Crystal	Space group	System	Method	Remark	Result
amorphous InGaZnO4 of low density (5.24 g/cm³)	-	Zn atom (bonded to 4 O at 1.90 to 2.13 Å), defect-free, quenched sample 6	HSE06 on r2SCAN geometries	such values missed their lab check; a learned potential made the glass	zinc-67 quadrupolar coupling C_Q 27.0 MHz
SiO$_2$	P3$_1$21	α-quartz structure, in tension along [10-10], other stresses relaxed	RPBE	past the peak, where the crystal may have given way	σ$_{true}$ at 38.1% tensile strain 50.6 GPa